DFT results

Calculations on the (111) surface of Sc3In5 (Cmmm) with r2SCAN meta-GGA yield a surface energy per unit area of 1.00 J m⁻².
Calculations on the (100) surface of SrZrGeO5 (C2/c) with r2SCAN meta-GGA yield a surface energy per unit area of 0.74 J m⁻².
Calculations on the (213) Fe5Co surface (P4/mmm, tetragonal) with r2SCAN meta-GGA yield a surface energy per unit area of 2.75 J m⁻².
With r2SCAN+rVV10, we obtain for the (010) SrLa3Te4 surface (Cmmm, orthorhombic) a surface energy per unit area of 0.57 J m⁻².
With r2SCAN+rVV10, we obtain for the (010) BaAu2GeS4 surface (I222, orthorhombic) a surface energy per unit area of 0.30 J m⁻².
Calculations on the (110) Lu3CO2 surface (C2/c, monoclinic) with r2SCAN meta-GGA yield a surface energy per unit area of 1.40 J m⁻².
Calculations on the (021) K2In2Te3 surface (C2/m, monoclinic) with r2SCAN+rVV10 yield a surface energy per unit area of 0.38 J m⁻².
Calculations on the (110) Zn2HfO4 surface (P4_122, tetragonal) with r2SCAN meta-GGA yield a surface energy per unit area of 1.16 J m⁻².